Within LDA on r2SCAN+rVV10 geometries, a substrate-free ZrO2 film 8 cation layers thick, cut parallel to the (110) plane of the monoclinic P21/c crystal (surface cell: 1 × 2, adsorbates: none) (remark: not checked against measurements) is found to have a specific surface energy (mean of both faces) of 1.56 J m-2, an E_rel (reference: bulk monoclinic P21/c) of 469.4 meV per cation and an absolute vacuum-level difference between the two surfaces of 0.00 eV.
Within LDA on r2SCAN+rVV10 geometries, a freestanding (101)-oriented Hf0.5Zr0.5O2 thin film 8 cation layers thick, cut from the ferroelectric orthorhombic Pca2_1 phase ([001] polar axis, Hf and Zr on alternating atomic planes, adsorption of 1 H2O per face plus transfer of 1 H⁺ from the positive to the negative face in each 37 Å² cell) (remark: not checked against measurements) is found to have a specific surface energy (mean of both faces, relative to the crystal and free H2O at 0 K) of 0.91 J m-2, an E_rel w.r.t. monoclinic P21/c bulk and H2O(g) at 0 K of 304.2 meV per cation, a parent-crystal ΔE vs. bulk monoclinic (P21/c) of 43.3 meV per cation and a ΔE_ads per cell for H2O on the clean film (negative for exothermic adsorption) of -5.271 eV.
Within one-shot HSE06 on r2SCAN+rVV10 orbitals and geometries, a free-standing (001) film of 2 cation layers cut from polar orthorhombic (Pca21) HfO2 (polar axis c, with 2 H2O taken up on each face and 1 × (H⁺ taken off on the positive face and H⁺ added on the negative face) per 26 Å² cell) (remark: not checked against measurements) is found to have a specific surface energy (mean of both faces, relative to the crystal and free H2O at 0 K) of -0.09 J m-2, an E_rel w.r.t. monoclinic P21/c bulk and H2O(g) at 0 K of -5.0 meV per cation and a parent-crystal ΔE vs. bulk monoclinic (P21/c) of 71.9 meV per cation.